Mn2Fe4GeSi (space group P-4m2)
functional: DFT-r2SCAN
main component Vzz of the EFG tensor at Mn: 2.60 ×10²¹ V/m²
asymmetry parameter η of the Mn EFG tensor: 0.22
Mn quadrupolar coupling magnitude: 20.8 MHz
highest ν_NQR(Mn): 6.17 MHz
main component Vzz of the EFG tensor at Ge: 0.29 ×10²¹ V/m²
asymmetry parameter η of the Ge EFG tensor: 0.00

rhombohedral IrRh₂Y₄ (space group #166)
functional: DFT-r2SCAN
ε2 at 0.5 eV excluding the intraband (Drude) term: 44
ε2 at 0.75 eV excluding the intraband (Drude) term: 33
ε2 at 1 eV excluding the intraband (Drude) term: 38
ε2 at 1.25 eV excluding the intraband (Drude) term: 31
ε2 at 1.5 eV excluding the intraband (Drude) term: 26
ε2 at 2 eV excluding the intraband (Drude) term: 15

tetragonal CuCoYSi₂ (space group #119)
functional: DFT-r2SCAN
bulk modulus B0: 130 GPa

MoNi5Pt6 (space group Cmmm)
functional: DFT-r2SCAN
mass per unit volume: 16.1 g cm⁻³

tetragonal Sn₃Ga₄InBa₂ (space group #115)
functional: DFT-r2SCAN
wavelength of the dip in R(λ): 700 nm
R at the reflectance dip: 55 %

trigonal VCaBaF₆ (space group #163)
functional: r2SCAN+U
magnetic moment per atom: 0.3 μB/atom

rhombohedral AuCoS₂ (space group #166)
functional: DFT-r2SCAN
effective hole mass parallel to the ab plane: 1.4 m_0
hole mass parallel to the c-axis: 0.61 m_0

tetragonal Ba₆As₃O₂ (space group #139)
functional: r2SCAN+rVV10
volume: 32 Å³ per atom

Sc4MgRh2Pd (space group R-3m)
functional: DFT-r2SCAN
main component Vzz of the EFG tensor at Pd: 1.55 ×10²¹ V/m²
asymmetry parameter η of the Pd EFG tensor: 0.00
Pd quadrupolar coupling magnitude: 24.7 MHz
highest ν_NQR(Pd): 7.42 MHz

orthorhombic PtSmGe (space group #59)
functional: DFT-r2SCAN
DOS(EF) (with SOC): 0.31 per eV per atom

orthorhombic Al₄Au₄Y₃ (space group #71)
functional: DFT-r2SCAN
width of the photon-energy range with hyperbolic dispersion: 0.00 eV
mean imaginary dielectric constant ε₂ due to interband transitions at wavelengths of 800 to 2500 nm: 34

monoclinic GaInSr₂N (space group #11)
functional: DFT-HSE06
calculated E_gap with SO coupling: 0.00 eV

monoclinic C₁₄H₁₅N₅O₆ (space group #7)
functional: r2SCAN+rVV10
NN H–O separation: 0.98 Å
NN H–N separation: 1.05 Å
NN C–H separation: 1.07 Å
NN C–O separation: 1.21 Å
NN O–N separation: 1.24 Å
NN C–N separation: 1.29 Å

orthorhombic PdY₂BaSe₄ (space group #63)
functional: r2SCAN+rVV10
main component Vzz of the EFG tensor at Ba: 5.74 ×10²¹ V/m²
asymmetry parameter η of the Ba EFG tensor: 0.07
Ba quadrupolar coupling magnitude: 32.8 MHz
highest ν_NQR(Ba): 16.4 MHz
main component Vzz of the EFG tensor at Y: 2.31 ×10²¹ V/m²
asymmetry parameter η of the Y EFG tensor: 0.87

monoclinic Fe₄La₇C₉ (space group #12)
functional: DFT-r2SCAN
remark: metallic, and in good metals electrons carry most of the heat
ratio of bulk modulus to shear modulus: 2.09
speed of longitudinal sound waves: 4.91 km/s
transverse sound velocity: 2.65 km/s
mean sound speed: 2.96 km/s
Debye temperature TD: 342 K
κ_min: 0.86 W m-1 K-1

hexagonal AlZnSr (space group #187)
functional: DFT-r2SCAN
optical dielectric constant (real part, 633 nm): -9.4
Im(ε) at 633 nm: 7.2

La4Ti3O12 (space group R-3)
functional: DFT-r2SCAN
bulk modulus B0: 165 GPa

orthorhombic Ga₃Cu₄Sc₂ (space group #64)
functional: DFT-r2SCAN
optical dielectric constant (real part, 633 nm): -8.2
Im(ε) at 633 nm: 12

monoclinic Au₂Ag₃Cu₄ (space group #12)
functional: DFT-r2SCAN
small-sphere absorption in water over the 400–700 nm range: 32 μm²/μm³
small-sphere absorption in water over the 700–1350 nm range: 0.94 μm²/μm³

tetragonal IrCoSrAs₂ (space group #119), 193Ir Mössbauer spectroscopy
functional: DFT-r2SCAN
Ir IS vs. Ir metal: -0.37 mm/s

rhombohedral Cu₁₅Mg₂Y₂ (space group #166)
functional: DFT-r2SCAN
small-sphere absorption in water over the 400–700 nm range: 24 μm²/μm³
small-sphere absorption in water over the 700–1350 nm range: 2.5 μm²/μm³

monoclinic Sn₂RuY₂ (space group #12)
functional: DFT-r2SCAN
average Bader volume of Y: 17.1 Å^3
average Bader volume of Ru: 26.3 Å^3
average Bader volume of Sn: 30.3 Å^3

SrMg2Ag2Sn2 (space group R-3m)
functional: DFT-r2SCAN
main component Vzz of the EFG tensor at Sr: 0.18 ×10²¹ V/m²
asymmetry parameter η of the Sr EFG tensor: 0.00
Sr quadrupolar coupling magnitude: 1.36 MHz
highest ν_NQR(Sr): 0.227 MHz
main component Vzz of the EFG tensor at Mg: 0.36 ×10²¹ V/m²
asymmetry parameter η of the Mg EFG tensor: 0.00

orthorhombic URa₂S₄ (space group #55)
functional: r2SCAN+rVV10
ΔEf: -2.1 eV per atom